Within r2SCAN+rVV10, Bi2Pd2Sr (P21/m, #11) is found to have an elastic stiffness constant C11 of 103 GPa, an elastic stiffness constant C12 of 56.4 GPa, an elastic stiffness constant C13 of 68.3 GPa, an elastic stiffness constant C22 of 99.2 GPa, an elastic stiffness constant C23 of 62.5 GPa and an elastic stiffness constant C33 of 98.6 GPa.